tetragonal Ruddlesden-Popper Sr3Hf2O7 [I4/mmm], holes by HSE06 + SOC => thermopower S with 1e+18 carriers/cm³ at 900 K 811 μV K⁻¹, thermopower S with 1e+19 carriers/cm³ at 900 K 613 μV K⁻¹, thermopower S with 1e+20 carriers/cm³ at 900 K 416 μV K⁻¹, thermopower S with 1e+21 carriers/cm³ at 900 K 229 μV K⁻¹
tetragonal Ag2BeSnSe4 [I-4], electrons as charge carriers by r²SCAN + SOC (remark: The undoped crystal's own electrons and holes change the coefficient by 10 μV/K or more up to 10¹⁸ per cm³ at 900 K, and the second set's often at heavier doping and lower temperature too. Those values hang on the gap, and on giving electrons and holes the same relaxation time. r2SCAN usually makes a gap too narrow. HSE06 gives these bands a gap of 1.39 eV) => thermopower S with 1e+18 carriers/cm³ at 900 K -390 μV K⁻¹, thermopower S with 1e+19 carriers/cm³ at 900 K -222 μV K⁻¹, thermopower S with 1e+20 carriers/cm³ at 900 K -118 μV K⁻¹
tetragonal AgZn2AlS4 [I-42m], holes by r²SCAN + SOC => thermopower S with 1e+18 carriers/cm³ at 900 K 845 μV K⁻¹, thermopower S with 1e+19 carriers/cm³ at 900 K 647 μV K⁻¹, thermopower S with 1e+20 carriers/cm³ at 900 K 449 μV K⁻¹, thermopower S with 1e+21 carriers/cm³ at 900 K 254 μV K⁻¹
KNa2BN2 [I4/mmm], electrons by HSE06 + SOC => thermopower S with 1e+18 carriers/cm³ at 900 K -533 μV K⁻¹, thermopower S with 1e+19 carriers/cm³ at 900 K -336 μV K⁻¹, thermopower S with 1e+20 carriers/cm³ at 900 K -154 μV K⁻¹
tetragonal BaSr2Sc2O6 [I4/mmm], electrons as charge carriers by r²SCAN + SOC => thermopower S with 1e+18 carriers/cm³ at 900 K -638 μV K⁻¹, thermopower S with 1e+19 carriers/cm³ at 900 K -440 μV K⁻¹, thermopower S with 1e+20 carriers/cm³ at 900 K -241 μV K⁻¹, thermopower S with 1e+21 carriers/cm³ at 900 K -61 μV K⁻¹
CrO3 [Ama2], holes by r²SCAN + SOC => thermopower S with 1e+18 carriers/cm³ at 900 K 840 μV K⁻¹, thermopower S with 1e+19 carriers/cm³ at 900 K 642 μV K⁻¹, thermopower S with 1e+20 carriers/cm³ at 900 K 444 μV K⁻¹, thermopower S with 1e+21 carriers/cm³ at 900 K 246 μV K⁻¹
orthorhombic Pb3TiO6 [Cmc21], electrons as charge carriers by r²SCAN + SOC => thermopower S with 1e+18 carriers/cm³ at 900 K -628 μV K⁻¹, thermopower S with 1e+19 carriers/cm³ at 900 K -437 μV K⁻¹, thermopower S with 1e+20 carriers/cm³ at 900 K -247 μV K⁻¹, thermopower S with 1e+21 carriers/cm³ at 900 K -86 μV K⁻¹
trigonal KCaBe2(BO3)2F [P-31c], holes by r²SCAN + SOC => thermopower S with 1e+18 carriers/cm³ at 900 K 838 μV K⁻¹, thermopower S with 1e+19 carriers/cm³ at 900 K 640 μV K⁻¹, thermopower S with 1e+20 carriers/cm³ at 900 K 441 μV K⁻¹, thermopower S with 1e+21 carriers/cm³ at 900 K 242 μV K⁻¹
tetragonal strontium stannate [I4/mcm], holes by r²SCAN + SOC => thermopower S with 1e+18 carriers/cm³ at 900 K 838 μV K⁻¹, thermopower S with 1e+19 carriers/cm³ at 900 K 640 μV K⁻¹, thermopower S with 1e+20 carriers/cm³ at 900 K 441 μV K⁻¹, thermopower S with 1e+21 carriers/cm³ at 900 K 243 μV K⁻¹
rhombohedral TlDyS2 [R-3m], holes by r²SCAN + SOC => thermopower S with 1e+18 carriers/cm³ at 900 K 524 μV K⁻¹, thermopower S with 1e+19 carriers/cm³ at 900 K 329 μV K⁻¹, thermopower S with 1e+20 carriers/cm³ at 900 K 152 μV K⁻¹
monoclinic sodium tetrafluoroberyllate [P21/c], electrons as charge carriers by HSE06 + SOC => thermopower S with 1e+18 carriers/cm³ at 900 K -575 μV K⁻¹, thermopower S with 1e+19 carriers/cm³ at 900 K -378 μV K⁻¹, thermopower S with 1e+20 carriers/cm³ at 900 K -190 μV K⁻¹
CaBiO(CO3)F [Pcca], holes by HSE06 + SOC (remark: The holes are so heavy that they may hop rather than move in bands, which the calculation assumes) => thermopower S with 1e+18 carriers/cm³ at 900 K 845 μV K⁻¹, thermopower S with 1e+19 carriers/cm³ at 900 K 647 μV K⁻¹, thermopower S with 1e+20 carriers/cm³ at 900 K 448 μV K⁻¹, thermopower S with 1e+21 carriers/cm³ at 900 K 247 μV K⁻¹
cubic Rb3ScCl6 [Fm-3m], holes by r²SCAN + SOC => thermopower S with 1e+18 carriers/cm³ at 900 K 831 μV K⁻¹, thermopower S with 1e+19 carriers/cm³ at 900 K 633 μV K⁻¹, thermopower S with 1e+20 carriers/cm³ at 900 K 434 μV K⁻¹, thermopower S with 1e+21 carriers/cm³ at 900 K 236 μV K⁻¹
Cs2HfI6 [Fm-3m], electrons by r²SCAN + SOC => thermopower S with 1e+18 carriers/cm³ at 900 K -759 μV K⁻¹, thermopower S with 1e+19 carriers/cm³ at 900 K -560 μV K⁻¹, thermopower S with 1e+20 carriers/cm³ at 900 K -362 μV K⁻¹, thermopower S with 1e+21 carriers/cm³ at 900 K -160 μV K⁻¹
orthorhombic BaSbO2Cl [Cmcm], electrons as charge carriers by HSE06 + SOC => thermopower S with 1e+18 carriers/cm³ at 900 K -677 μV K⁻¹, thermopower S with 1e+19 carriers/cm³ at 900 K -479 μV K⁻¹, thermopower S with 1e+20 carriers/cm³ at 900 K -282 μV K⁻¹, thermopower S with 1e+21 carriers/cm³ at 900 K -96 μV K⁻¹
rhombohedral Ga4AlSb5 [R3m], holes by HSE06 + SOC => thermopower S with 1e+18 carriers/cm³ at 900 K 458 μV K⁻¹, thermopower S with 1e+19 carriers/cm³ at 900 K 349 μV K⁻¹, thermopower S with 1e+20 carriers/cm³ at 900 K 168 μV K⁻¹
tetragonal Sr2Ca2Bi2O [I4/mmm], electrons as charge carriers by r²SCAN + SOC (remark: The undoped crystal's own electrons and holes change the coefficient by 10 μV/K or more up to 10¹⁸ per cm³ at 900 K, and the second set's often at heavier doping and lower temperature too. Those values hang on the gap, and on giving electrons and holes the same relaxation time. r2SCAN usually makes a gap too narrow. HSE06 gives these bands a gap of 0.76 eV) => thermopower S with 1e+18 carriers/cm³ at 900 K -282 μV K⁻¹, thermopower S with 1e+19 carriers/cm³ at 900 K -284 μV K⁻¹, thermopower S with 1e+20 carriers/cm³ at 900 K -129 μV K⁻¹
Ag2HgGeSeS3 [Cm], electrons by HSE06 + SOC => thermopower S with 1e+18 carriers/cm³ at 900 K -394 μV K⁻¹, thermopower S with 1e+19 carriers/cm³ at 900 K -209 μV K⁻¹, thermopower S with 1e+20 carriers/cm³ at 900 K -79 μV K⁻¹
Ca3TeS2 [P-3m1], electrons by HSE06 + SOC => thermopower S with 1e+18 carriers/cm³ at 900 K -634 μV K⁻¹, thermopower S with 1e+19 carriers/cm³ at 900 K -437 μV K⁻¹, thermopower S with 1e+20 carriers/cm³ at 900 K -244 μV K⁻¹, thermopower S with 1e+21 carriers/cm³ at 900 K -86 μV K⁻¹
orthorhombic BaYCuTe3 [Cmcm], electrons as charge carriers by r²SCAN + SOC (remark: The undoped crystal's own electrons and holes change the coefficient by 10 μV/K or more up to 10¹⁸ per cm³ at 600 K and up to 10¹⁹ at 900 K, and the second set's often at heavier doping and lower temperature too. Those values hang on the gap, and on giving electrons and holes the same relaxation time. r2SCAN usually makes a gap too narrow. HSE06 gives these bands a gap of 0.90 eV) => thermopower S with 1e+18 carriers/cm³ at 900 K -181 μV K⁻¹, thermopower S with 1e+19 carriers/cm³ at 900 K -350 μV K⁻¹, thermopower S with 1e+20 carriers/cm³ at 900 K -181 μV K⁻¹
monoclinic calcium hydroxide [C2/c], electrons as charge carriers by HSE06 + SOC => thermopower S with 1e+18 carriers/cm³ at 900 K -544 μV K⁻¹, thermopower S with 1e+19 carriers/cm³ at 900 K -347 μV K⁻¹, thermopower S with 1e+20 carriers/cm³ at 900 K -164 μV K⁻¹
Ba(BrO3)2·H2O [C2/c], electrons by r²SCAN + SOC => thermopower S with 1e+18 carriers/cm³ at 900 K -750 μV K⁻¹, thermopower S with 1e+19 carriers/cm³ at 900 K -552 μV K⁻¹, thermopower S with 1e+20 carriers/cm³ at 900 K -354 μV K⁻¹, thermopower S with 1e+21 carriers/cm³ at 900 K -159 μV K⁻¹
6H-rubidium zinc fluoride, holes by r²SCAN + SOC (remark: The holes are so heavy that they may hop rather than move in bands, which the calculation assumes) => thermopower S with 1e+18 carriers/cm³ at 900 K 855 μV K⁻¹, thermopower S with 1e+19 carriers/cm³ at 900 K 656 μV K⁻¹, thermopower S with 1e+20 carriers/cm³ at 900 K 458 μV K⁻¹, thermopower S with 1e+21 carriers/cm³ at 900 K 256 μV K⁻¹
monoclinic SrAg2SnSe2S2 [C2], electrons as charge carriers by r²SCAN + SOC (remark: The undoped crystal's own electrons and holes change the coefficient by 10 μV/K or more up to 10¹⁸ per cm³ at 600 K and up to 10¹⁹ at 900 K, and the second set's often at heavier doping and lower temperature too. Those values hang on the gap, and on giving electrons and holes the same relaxation time. r2SCAN usually makes a gap too narrow. HSE06 gives these bands a gap of 0.83 eV) => thermopower S with 1e+18 carriers/cm³ at 900 K -66 μV K⁻¹, thermopower S with 1e+19 carriers/cm³ at 900 K -243 μV K⁻¹, thermopower S with 1e+20 carriers/cm³ at 900 K -139 μV K⁻¹, thermopower S with 1e+21 carriers/cm³ at 900 K -77 μV K⁻¹